| compound | space group | case | functional | remark | result |
|---|---|---|---|---|---|
| Nb5Mo | Cmmm, orthorhombic | - | LDA (VWN) | - | N(E) within ~0.2 eV of E_F 1.275 states/eV per atom |
| Y5Ag | P4/mmm, tetragonal | - | DFT-LDA | - | N(E) within ~0.2 eV of E_F 1.379 states/eV per atom |
| Ag2La3In | P4/mmm | on the lattice of Mg2La3In | BEEF-vdW | doubtful: the average over energy may be far from the value at the Fermi level itself, and can even change the other way | N(E) within ~0.2 eV of E_F 1.251 states/eV per atom |
| SrInGa | P3m1, trigonal | - | DFT (PBEsol) | - | N(E) within ~0.2 eV of E_F 0.540 states/eV per atom; mean magnitude of the group velocity on the Fermi surface 5.924 10⁵ m/s; Voigt–Reuss–Hill shear modulus 17.00 GPa; Hill-averaged Young's modulus 42.18 GPa; single-crystal elastic constant C11 96.83 GPa; single-crystal elastic constant C12 20.60 GPa |
| BaPdNiSi | R3m, rhombohedral | - | r2SCAN+rVV10 | - | N(E) within ~0.2 eV of E_F 0.615 states/eV per atom; mean magnitude of the group velocity on the Fermi surface 5.223 10⁵ m/s |
| TiNi2 | Cmcm, orthorhombic | +2% strain along the [010] axis, no transverse cell relaxation | vdW-DF3-opt2 | doubtful: the average over energy may be far from the value at the Fermi level itself, and can even change the other way | N(E) within ~0.2 eV of E_F 0.902 states/eV per atom |
| TaW2C2 | Immm | - | DFT (PBEsol) | - | N(E) within ~0.2 eV of E_F 0.334 states/eV per atom; Voigt–Reuss–Hill shear modulus 176.6 GPa; Hill-averaged Young's modulus 445.6 GPa; VRH Poisson's ratio 0.262; polycrystalline P-wave velocity 5.840 km/s; polycrystalline transverse sound velocity 3.317 km/s |
| AgNiZn2 | P4/mmm, tetragonal | cell parameters taken from RhNiZn2 | DFT (PBEsol) | - | N(E) within ~0.2 eV of E_F 0.406 states/eV per atom; mean magnitude of the group velocity on the Fermi surface 7.448 10⁵ m/s; maximum atom-resolved spin moment 0.000 μ_B; unscreened plasma energy averaged over polarisation directions 7.396 eV; Drude ħω_p (ab-plane component) 7.580 eV; free-carrier plasma energy in the c direction 7.013 eV |
| CaPdAl | P4/nmm, tetragonal | - | DFT (PBEsol) | - | N(E) within ~0.2 eV of E_F 0.569 states/eV per atom; unscreened plasma energy averaged over polarisation directions 5.334 eV; Drude ħω_p (ab-plane component) 6.191 eV; free-carrier plasma energy in the c direction 2.952 eV; orientationally averaged ρλ figure of merit 11.66 10⁻¹⁶ Ω m²; (ρλ)_ab 8.797 10⁻¹⁶ Ω m² |
| LuCuSi | P63/mmc | - | r2SCAN+SOC | - | N(E) within ~0.2 eV of E_F 0.345 states/eV per atom |
| Mg3Pt2PdGa3 | P-62m, hexagonal | - | DFT-LDA | doubtful | N(E) within ~0.2 eV of E_F 0.300 states/eV per atom |
| Pd2Al | Cmc21 | - | r2SCAN meta-GGA | - | N(E) within ~0.2 eV of E_F 0.296 states/eV per atom |